DFT (PBE) predicts that Sn$_{2}$Ni$_{7}$Si$_{2}$ in P3m1, #156 (4/4 superlattice) has an E$_{f}$ of -0.26 eV atom⁻¹.
DFT (PBE) gives GaAlPSb in Pm, #6 (1/1 superlattice) an average volume per atom of 25.3 Å³/atom.
DFT (PBEsol) gives a sheet of HgGeSe2 (remark: doubtful: it includes the strain energy of another functional's geometry) an E$_{f}$ of -0.01 eV atom⁻¹.
PBE+D4 gives a two-dimensional structure of BiSbSe$_{3}$ (two monolayers stacked with a 180° twist, selenium above selenium) a calculated direct band gap of 0.685 eV.